At the r²SCAN+rVV10 level, Ca$_3$PN(110) with a hexagonal C(0001) overlayer shows a minimum interfacial distance of 2.76 Å and an interface dipole Δ of 2.04 eV.

According to r²SCAN+rVV10, Ba$_2$TiO$_4$(001) with a TiC(100) overlayer has a minimum interfacial distance of 2.06 Å and an interface dipole Δ of 1.89 eV.

According to r²SCAN+rVV10, SrSi$_6$N$_8$(010) with a hexagonal Co(10$\bar{1}$0) overlayer has a minimum interfacial distance of 2.00 Å and an interface dipole Δ of -0.0162 eV.

According to r²SCAN+rVV10, trigonal SiO$_2$(10$\bar{1}$0) with a rhombohedral LaAlO$_3$(11$\bar{2}$0) overlayer, fit 2 has a minimum interfacial distance of 1.60 Å.